Computed values

DFT (r2SCAN) gives DyReB$_{4}$ in No. 55 an Im ε$_{inter}$ at ħω = 0.5 eV of 56, an Im ε$_{inter}$ at ħω = 0.75 eV of 21, an Im ε$_{inter}$ at ħω = 1 eV of 11, an Im ε$_{inter}$ at ħω = 1.25 eV of 16, an Im ε$_{inter}$ at ħω = 1.5 eV of 17 and an Im ε$_{inter}$ at ħω = 2 eV of 15.

DFT (r2SCAN) predicts that LaNiZn$_{2}$ in No. 160 has a L* (CIELAB colour) of 79, a CIE a* of 6, a CIELAB b* (+ yellow, − blue) of 0.00 and a C* of 6.